Calculated properties

crystal	symmetry	theory	remark	net magnetic moment [μB/atom]
trigonal Ba7 O48 Rh1 Ta16	P3̄1m, trigonal	PBEsol	the magnetic order is undecided	0.0
hexagonal Ge1 Ni3 Ti2	P6₃/mmc, hexagonal	r2SCAN	-	0.3
L10 PtZn	P4/mmm	r2SCAN	-	0.0
BaS3	P21212	r2SCAN+rVV10	-	0.0